Computed values

With r2SCAN+rVV10, we obtain for WPtS3Se (P3m1) a ΔH_f of -0.48 eV per atom.
With DFT-HSE06, we obtain for TaAu (P4/mmm) a N(E) within ~0.4 eV of E_F of 0.510 states/eV per atom and an ω_max(Γ) of the simulation cell of 162.9 cm^-1.
With DFT-HSE06, we obtain for Na2AuPO4 (I-42m) (on the lattice of Na2AgPO4) a calculated energy gap of 1.98 eV.
With PBEsol+DMFT, we obtain for Cr2Ru5Ir (I4/mmm) (remark: not the ground state) a long-time d-shell moment in the paramagnet (maximum over sites) of 0.581 μ_B, a largest unscreened (instantaneous) d-shell local moment of 2.154 μ_B and a mass enhancement m*/m of 1.356.
Calculations on CuHg2InSe4 (I-4) with DFT (LDA) yield a volume of 25.8 Å³ per atom.
Calculations on InAsO4 (C222_1) with DFT-r2SCAN yield an ω_max(Γ) of the simulation cell of 895.1 cm^-1.
With DFT-r2SCAN, we obtain for TaTiB4 (P6/mmm) a N(E) within ~0.2 eV of E_F of 0.224 states/eV per atom, a direction-averaged ω_p of 7.123 eV, a Drude ħω_p (ab-plane component) of 7.102 eV, an intraband plasma frequency ω_p (E ∥ c) of 7.164 eV, a ρ_0λ averaged over transport directions of 8.570 10⁻¹⁶ Ω m² and a ρλ figure of merit for basal-plane transport of 8.663 10⁻¹⁶ Ω m².
With DFT-r2SCAN, we obtain for MgZnO2 (P4/mmm) (P = 15 GPa) a volume of 8.9 Å³ per atom.